Computed values

Pb2(CO3)(S2O3) in Pnma was studied in r2SCAN shifted to the HSE06 gap with spin–orbit coupling, where its long-wavelength refractive index equals 2.11, its high-frequency relative permittivity equals 4.47, its refractive index at a wavelength of 589 nm equals 2.20, its double refraction at long wavelengths equals 0.143, its birefringence at a wavelength of 589 nm equals 0.179 and its νd equals 18. Ga2AsS4 in P4/nnc was studied in r2SCAN shifted to the HSE06 gap, where its long-wavelength refractive index equals 2.70, its high-frequency relative permittivity equals 7.31, its refractive index at a wavelength of 589 nm equals 2.95, its double refraction at long wavelengths equals 0.241, its birefringence at a wavelength of 589 nm equals 0.355 and its νd equals 7.8. Fe3BO6 in Pnma, #62 was studied in r2SCAN+U shifted to the HSE06 gap, where its long-wavelength refractive index equals 2.17, its high-frequency relative permittivity equals 4.72, its refractive index at a wavelength of 589 nm equals 2.28, its double refraction at long wavelengths equals 0.055, its birefringence at a wavelength of 589 nm equals 0.069 and its νd equals 14. Within r2SCAN shifted to the HSE06 gap, BaTi(PO4)2 in C2/m, #12 is found to have a long-wavelength refractive index of 1.78, a high-frequency relative permittivity of 3.17, a refractive index at a wavelength of 589 nm of 1.82, a double refraction at long wavelengths of 0.052, a birefringence at a wavelength of 589 nm of 0.063 and a νd of 29. Ba5Sc6O14 in Cmc2_1, #36 was studied in r2SCAN shifted to the HSE06 gap, where its long-wavelength refractive index equals 1.83, its high-frequency relative permittivity equals 3.35, its refractive index at a wavelength of 589 nm equals 1.86, its double refraction at long wavelengths equals 0.019, its birefringence at a wavelength of 589 nm equals 0.018 and its νd equals 37. Ca3Nd2PuN6 in C2/m, #12 was studied in r2SCAN shifted to the HSE06 gap, where its long-wavelength refractive index equals 2.79, its high-frequency relative permittivity equals 7.77, its refractive index at a wavelength of 589 nm equals 3.00, its double refraction at long wavelengths equals 0.258, its birefringence at a wavelength of 589 nm equals 0.329 and its energy at which direct absorption first reaches 1 per micrometre equals 1.57 eV. Within r2SCAN shifted to the HSE06 gap, LaAgZnF6 in P4_2nm, #102 is found to have a long-wavelength refractive index of 1.53, a high-frequency relative permittivity of 2.35, a refractive index at a wavelength of 589 nm of 1.55, a double refraction at long wavelengths of 0.030, a birefringence at a wavelength of 589 nm of 0.031 and a νd of 67. Within r2SCAN shifted to the HSE06 gap, EuReH9 in Cmcm, #63 is found to have a long-wavelength refractive index of 2.06, a high-frequency relative permittivity of 4.24, a refractive index at a wavelength of 589 nm of 2.17, a double refraction at long wavelengths of 0.078, a birefringence at a wavelength of 589 nm of 0.134 and an energy at which direct absorption first reaches 1 per micrometre of 2.55 eV. Na2Ca3Br6Cl2 in R-3m was studied in r2SCAN+rVV10 shifted to the HSE06 gap, where its long-wavelength refractive index equals 1.68, its high-frequency relative permittivity equals 2.83, its refractive index at a wavelength of 589 nm equals 1.71, its double refraction at long wavelengths equals 0.002, its birefringence at a wavelength of 589 nm equals 0.002 and its νd equals 37. CsSnBi in P6_3mc, #186 was studied in r2SCAN shifted to the HSE06 gap with spin–orbit coupling, where its long-wavelength refractive index equals 4.20, its high-frequency relative permittivity equals 17.6, its refractive index at a wavelength of 589 nm equals 3.54, its double refraction at long wavelengths equals 0.893, its birefringence at a wavelength of 589 nm equals 0.525 and its energy at which direct absorption first reaches 1 per micrometre equals 0.25 eV. NaNbOBr4 in C2 was studied in r2SCAN+rVV10 shifted to the HSE06 gap, where its long-wavelength refractive index equals 2.18, its high-frequency relative permittivity equals 4.75, its refractive index at a wavelength of 589 nm equals 2.39, its double refraction at long wavelengths equals 0.273, its birefringence at a wavelength of 589 nm equals 0.458 and its energy at which direct absorption first reaches 1 per micrometre equals 2.67 eV. CaPmReN4 in P21/m was studied in r2SCAN shifted to the HSE06 gap, where its long-wavelength refractive index equals 2.26, its high-frequency relative permittivity equals 5.12, its refractive index at a wavelength of 589 nm equals 2.37, its double refraction at long wavelengths equals 0.088, its birefringence at a wavelength of 589 nm equals 0.104 and its νd equals 15.